LDA predicts that ordered TaW0.5Mo0.5 in P4/mmm, tetragonal has a theoretical Eg of 0.00 eV.